Calculated properties

| Formula | Symmetry | Functional | Remark | Result | measured |
|---|---|---|---|---|---|
| Ba3CuCoVO8 | Cm | r2SCAN | - | maximum local magnetic moment 2.77 Bohr magnetons; magnetization 0.00 T; energy of the lowest non-ferromagnetic order relative to the ferromagnetic state -77 meV per magnetic atom | - |
| BaCo4GeO7 | F-43m, no. 216 | r2SCAN+U | - | maximum local magnetic moment 2.35 Bohr magnetons; magnetization 0.00 T; energy of the lowest non-ferromagnetic order relative to the ferromagnetic state -113 meV per magnetic atom | - |
| KFePdF6 | P4/nmm, no. 129 | r2SCAN+U | - | maximum local magnetic moment 3.95 Bohr magnetons; magnetization 0.26 T | - |
| YMnAs | P4/nmm, no. 129 | r2SCAN | - | maximum local magnetic moment 3.67 Bohr magnetons; magnetization 0.66 T; absolute spin polarisation at the Fermi level 21 %; energy of the lowest non-ferromagnetic order relative to the ferromagnetic state 7.7 meV per magnetic atom | - |
| vanadium trichloride | P-1, no. 2 | r2SCAN+U | - | maximum local magnetic moment 1.75 Bohr magnetons; magnetization 0.00 T; energy of the lowest non-ferromagnetic order relative to the ferromagnetic state -1 meV per magnetic atom | - |
| CdFe2SiN4 | Pmn2_1, no. 31 | r2SCAN | - | maximum local magnetic moment 3.44 Bohr magnetons; magnetization 0.00 T; energy of the lowest non-ferromagnetic order relative to the ferromagnetic state -464 meV per magnetic atom | - |
| Ca4FeO5 | C2/m, no. 12 | r2SCAN+U | - | maximum local magnetic moment 3.50 Bohr magnetons; magnetization 0.00 T; energy of the lowest non-ferromagnetic order relative to the ferromagnetic state -14.6 meV per magnetic atom | - |
| Cs2Fe2WO7 | C2, no. 5 | PBE | - | maximum local magnetic moment 3.16 Bohr magnetons; magnetization 0.00 T; energy of the lowest non-ferromagnetic order relative to the ferromagnetic state -655 meV per magnetic atom | - |
| SrNi3O6 | C2/m, no. 12 | r2SCAN+U | - | maximum local magnetic moment 1.66 Bohr magnetons; magnetization 0.00 T; energy of the lowest non-ferromagnetic order relative to the ferromagnetic state -5 meV per magnetic atom | - |
| Ni6Fe3Si3O16 | C2 | HSE06 | - | maximum local magnetic moment 3.76 Bohr magnetons; magnetization 0.69 T; energy of the lowest non-ferromagnetic order relative to the ferromagnetic state -57 meV per magnetic atom | - |
| Fe4Cu2Be9Si3 | C2, no. 5 | r2SCAN | - | maximum local magnetic moment 0.54 Bohr magnetons; magnetization 0.00 T | - |
| CrRh2O4 | I4_1/amd, no. 141 | r2SCAN+U | - | maximum local magnetic moment 3.02 Bohr magnetons; magnetization 0.00 T; energy of the lowest non-ferromagnetic order relative to the ferromagnetic state -16.7 meV per magnetic atom | - |
| Cs9GdTe8 | I-4, no. 82 | PBE | - | maximum local magnetic moment 6.96 Bohr magnetons; magnetization 0.08 T; energy of the lowest non-ferromagnetic order relative to the ferromagnetic state 0.0 meV per magnetic atom | - |
| TiCoGe | P-62m, no. 189 | PBE | - | maximum local magnetic moment 0.60 Bohr magnetons; magnetization 0.00 T; absolute spin polarisation at the Fermi level 0.0 %; energy of the lowest non-ferromagnetic order relative to the ferromagnetic state -9 meV per magnetic atom | - |
| manganese orthoborate | R-3, no. 148 | r2SCAN+U | - | maximum local magnetic moment 4.29 Bohr magnetons; magnetization 0.00 T; energy of the lowest non-ferromagnetic order relative to the ferromagnetic state -64 meV per magnetic atom | - |
| Ca2FeSbO6 | R3, no. 146 | r2SCAN+U | - | maximum local magnetic moment 4.01 Bohr magnetons; magnetization 0.00 T; energy of the lowest non-ferromagnetic order relative to the ferromagnetic state -27 meV per magnetic atom | - |
| Li2Mn4Au3 | Amm2 | r2SCAN | - | maximum local magnetic moment 4.12 Bohr magnetons; magnetization 0.00 T; absolute spin polarisation at the Fermi level 0.0 %; energy of the lowest non-ferromagnetic order relative to the ferromagnetic state -276.2 meV per magnetic atom | - |
| Cs2MgVCl6 | P-3m1, no. 164 | r2SCAN+U | - | maximum local magnetic moment 2.49 Bohr magnetons; magnetization 0.00 T; energy of the lowest non-ferromagnetic order relative to the ferromagnetic state -1 meV per magnetic atom | - |
| GeVO4 | I4_1md, no. 109 | r2SCAN+rVV10 | - | maximum local magnetic moment 0.80 Bohr magnetons; magnetization 0.00 T; energy of the lowest non-ferromagnetic order relative to the ferromagnetic state -4 meV per magnetic atom | - |
| ThCoNi4 | P-6m2, no. 187 | r2SCAN | - | maximum local magnetic moment 1.41 Bohr magnetons; magnetization 0.33 T; absolute spin polarisation at the Fermi level 61 %; energy of the lowest non-ferromagnetic order relative to the ferromagnetic state 10 meV per magnetic atom | - |
| UPtIn | P63/mmc | PBE | - | maximum local magnetic moment 2.20 Bohr magnetons; magnetization 0.50 T; absolute spin polarisation at the Fermi level 65 %; energy of the lowest non-ferromagnetic order relative to the ferromagnetic state 8 meV per magnetic atom | UPtIn (Fe2P type, P-62m): saturation moment per atom = 0.0833 μB (polycrystal, 4.2 K, spontaneous moment) |
| Sm3FeO6 | Cmc21 | r2SCAN+U | 4f moments left out | maximum local magnetic moment 3.74 Bohr magnetons; magnetization 0.41 T; energy of the lowest non-ferromagnetic order relative to the ferromagnetic state 1 meV per magnetic atom | - |
| Rb2CuFeCl6 | Fm-3m, no. 225 | r2SCAN+U+rVV10 | - | maximum local magnetic moment 3.91 Bohr magnetons; magnetization 0.00 T; energy of the lowest non-ferromagnetic order relative to the ferromagnetic state -71 meV per magnetic atom | - |
| MgMnCl4 | P2/c, no. 13 | r2SCAN+U+rVV10 | - | maximum local magnetic moment 4.49 Bohr magnetons; magnetization 0.00 T; energy of the lowest non-ferromagnetic order relative to the ferromagnetic state -1 meV per magnetic atom | - |
| KTcO2F | P4/mmm | r2SCAN | - | maximum local magnetic moment 1.31 Bohr magnetons; magnetization 0.00 T; absolute spin polarisation at the Fermi level 0.0 %; energy of the lowest non-ferromagnetic order relative to the ferromagnetic state -232 meV per magnetic atom | - |
| YbBeSi | P6_3/mmc, no. 194 | r2SCAN | - | maximum local magnetic moment 0.28 Bohr magnetons; magnetization 0.00 T; absolute spin polarisation at the Fermi level 84 % | - |
| CrMoCl6 | P-31m | r2SCAN+U+rVV10 | - | maximum local magnetic moment 2.69 Bohr magnetons; magnetization 0.00 T; energy of the lowest non-ferromagnetic order relative to the ferromagnetic state -81 meV per magnetic atom | - |
| ScTiSiP | Cmcm | r2SCAN | the magnetic order is undecided | maximum local magnetic moment 0.12 Bohr magnetons; magnetization 0.03 T; absolute spin polarisation at the Fermi level 8 %; energy of the lowest non-ferromagnetic order relative to the ferromagnetic state 3 meV per magnetic atom | - |
| LiTiSi2O6 | C2/c | r2SCAN | - | maximum local magnetic moment 0.68 Bohr magnetons; magnetization 0.11 T | - |
| Sr3Bi2Fe2O9 | Imm2, no. 44 | r2SCAN+rVV10 | - | maximum local magnetic moment 3.56 Bohr magnetons; magnetization 0.02 T; absolute spin polarisation at the Fermi level 73 %; energy of the lowest non-ferromagnetic order relative to the ferromagnetic state -224 meV per magnetic atom | - |
| Cs2FeF7 | I4/mmm, no. 139 | HSE06 | - | maximum local magnetic moment 3.22 Bohr magnetons; magnetization 0.00 T; energy of the lowest non-ferromagnetic order relative to the ferromagnetic state -365 meV per magnetic atom | - |
| AgCo2F6 | C2/m, no. 12 | r2SCAN+U | - | maximum local magnetic moment 2.69 Bohr magnetons; magnetization 0.00 T; energy of the lowest non-ferromagnetic order relative to the ferromagnetic state -5 meV per magnetic atom | - |